Computed values

PBEsol run on monoclinic MgZn3La4Sn4 (No. 12) (remark: doubtful: it relaxed to a cell whose proportions differ from the given one's by over 8%) finished: formation energy = -0.55 eV per atom
HSE06+D3(BJ) run on rhombohedral HfSeHBr (No. 160), two-dimensional structure, 3-layer stack (remark: doubtful) finished: electron affinity = 6.26 eV
PBEsol run on orthorhombic Pd8AuSn2 (No. 71) finished: density of states within about 0.4 eV of the Fermi level = 0.468 states/eV per atom
r2SCAN+SOC run on tetragonal W4Ir5Zn (No. 123), (101) surface, slab thickness = 11.0 Å (remark: doubtful: it includes the strain energy of another functional's geometry) finished: surface energy = 3.31 J/m²
SOGGA run on rhombohedral Hf2ZrTi5N8 (No. 160), carbon dopant on a nitrogen site (site 2 of 8), x_C = 12.5% finished: density of states within about 0.4 eV of the Fermi level = 0.366 states/eV per atom
HSE06 run on rhombohedral La3InO (No. 166), silicon dopant on an indium site, on 1 of 7 sublattice sites finished: substitution energy = 0.68 eV
PBEsol run on monoclinic Sc3TeSe (No. 11) finished: volume = 21.6 Å³ per atom
PBEsol run on tetragonal NiAg2Cu4 (No. 107) finished: density of states within about 0.4 eV of the Fermi level = 0.475 states/eV per atom